Calculated properties

Within rev-vdW-DF2, SiBr$_2$I$_2$ surface species on a TaSi$_2$(10-12) slab with silicon termination is found to have a shortest bond from adsorbate I to surface Ta of 3.04 Å, a shortest bond from adsorbate I to surface Si of 3.13 Å, a longest Br-Si bond length within the adsorbate of 2.23 Å and a longest Si-I bond length within the adsorbate of 2.55 Å.
Within r2SCAN+rVV10, EtI adsorbed on bare θ-TaN(0001), ending in Ta (molecularly adsorbed at 1.12 per nm²) (remark: the surface is metastable, as it has a lower form; at best metastable, as a reacted form is lower in r2SCAN+rVV10) is found to have a shortest bond from adsorbate I to surface Ta of 2.79 Å, a largest change in I-C bond length on adsorption of 0.148 Å, a largest change in C-C bond length on adsorption of -0.010 Å and a largest change in C-H bond length on adsorption of 0.009 Å.